NaAlSiO₄ (#5) by LDA (remark: doubtful: it includes the strain energy of another functional's geometry) -> total energy minus that of the I-4 configuration in which 100% of pairs are unlike 39.39 meV atom⁻¹